monoclinic La5Ta2O12 in C2/m, No. 12 / DFT (r2SCAN) / magnetic moment per atom 0.00 Bohr magnetons per atom
NaV3O7 in Pnma / r2SCANh / magnetic moment per atom 0.00 Bohr magnetons per atom
monoclinic SrCa5O6 in C2/m, No. 12 / hybrid DFT (HSE06) / calculated lowest direct bandgap 5.48 eV
orthorhombic bismuth indate in Pna21, No. 33, (100) surface / DFT (r2SCAN) / r²SCAN adsorption energy E_ads of molecularly adsorbed H2 -0.08 eV
orthorhombic Ti2AlGe3 in Amm2, No. 38 / DFT (r2SCAN) / heat of formation -0.48 eV/atom
triclinic Ge15TcTe8Se8 in P1, No. 1 / DFT (r2SCAN) / magnetic moment per atom 0.00 Bohr magnetons per atom
Ba4GeSiS8 in Pmc21, K on Ba's site / the study of a defect (r2SCAN+rVV10, against HSE06's band edges, with one trapped carrier's self-interaction removed) / photon energy at the acceptor emission maximum 2.16 eV / E_form (mid-gap Fermi level, growth conditions favoring the defect) -0.49 eV
beta-NaFeO2-type magnesium silicon nitride, (010) surface, atoms: as cut / DD-RSH-CAM, as a correction to r2SCAN+rVV10 / IP (DD-RSH-CAM) 7.01 eV / depth of the DD-RSH-CAM conduction band minimum below the vacuum level 0.52 eV
tetragonal Hg3BeSe4 in I-42m, No. 121 / r2SCAN+rVV10 / shear modulus 19 GPa / elastic modulus (E) 50 GPa
cubic ThRu3C in Pm-3m, No. 221 / r2SCAN+rVV10 / compression modulus 242 GPa
tetragonal Rb4TlSbCl12 in I41/amd, No. 141, no spin / r2SCAN+rVV10 / density 3.54 g/cm^3 / E_coh 2.95 eV/atom
hexagonal La2RhSi3 in P6/mmm, No. 191 / DFT (r2SCAN) / density 5.93 g/cm^3 / decomposition energy (negative if stable) -60 meV/atom / E_coh 5.54 eV/atom / total density of states (TDOS) at E_F 0.35 per eV per atom
Dy3AsSe2 in Immm / r2SCAN+rVV10 / compression modulus 89 GPa
monoclinic Ti5Nb2Mo5 in C2/m, No. 12, (51-1) surface / DFT (r2SCAN) / vacuum work function 4.58 eV
Bi4Cu4W7O29(SeO3) in P1, (100) surface / DFT (r2SCAN) / surface energy 0.45 J m-2
monoclinic lithium metaplumbate in C2/c, No. 15, (001) surface / DFT (r2SCAN) / surface energy 0.70 J m-2
MgNiIr in Imma / r2SCAN+rVV10 / shear modulus 79 GPa / elastic modulus (E) 207 GPa
Mn3Pd7 in C2/m, (11-2) surface / RPBE (remark: on (11−2), next to Mn and Pd) / RPBE energy of O2 fragments coadsorbed on neighboring sites -2.06 eV
orthorhombic Mn2Co3Si in Cmmm, No. 65 / DFT (r2SCAN) / √⟨v_F²⟩ 3.03 10⁵ m/s / plasma frequency ω_p along a 3.21 eV / b-axis plasma frequency 2.66 eV / unscreened plasma frequency along c 2.85 eV
Y4GeS3 in R-3m / r2SCAN+rVV10 / elongation of the Wulff polyhedron 1 / ECS flatness 1.02 / relative area of the most exposed facet family in the Wulff construction 97 % / average surface energy of the equilibrium crystal shape 0.88 J m-2 / E_form (5 nm NP) -1.832 eV/atom / sphericity of the Wulff shape 0.81
trigonal Mo2Ga2C in P-3m1, No. 164 / DFT (r2SCAN) / heat of formation 0.01 eV/atom
tetragonal CaMg6Ga2 in P4/mmm, No. 123 / DFT (r2SCAN) / atomic volume 22.7 A^3/atom
monoclinic Ag8Cd16Ga7AlS32 in Cm, No. 8 / r2SCANh / calculated band gap E_g 2.29 eV
GdCo2Ga in Pmma / DFT (r2SCAN) (remark: the magnetic order is undecided) / magnetic moment per atom 1.08 Bohr magnetons per atom